DFT results

We ran DFT (r2SCAN) on C1 Nb1 in Fm-3m (under [100] uniaxial tensile stress) (remark: past the first instability in r2SCAN) and found that its lowest phonon frequency (over a small supercell's wavevectors without the translations, negative if imaginary, at 7.5% tensile strain) is -1.99 THz and its lowest phonon frequency (over a small supercell's wavevectors without the translations, negative if imaginary, at 12.5% tensile strain) is -3.66 THz.
When O2 Ru1 in P4<sub>2</sub>/mnm (rutile-type, [001] shear of (010) planes, otherwise stress-free) is calculated with DFT (r2SCAN) (remark: run without spin, though a magnetic state lies lower at the highest stress), the lowest phonon frequency (over a small supercell's wavevectors without the translations, negative if imaginary, at 17.5% shear strain) is 1.76 THz and the lowest phonon frequency (over a small supercell's wavevectors without the translations, negative if imaginary, at 24.5% shear strain) is 1.84 THz.
We ran DFT (r2SCAN) on Ti2AlN in P63/mmc (MAX-phase structure, in shear on (0001) along [2-1-10], other stresses relaxed) and found that its lowest phonon frequency (over a small supercell's wavevectors without the translations, negative if imaginary, at 14% shear strain) is 1.25 THz.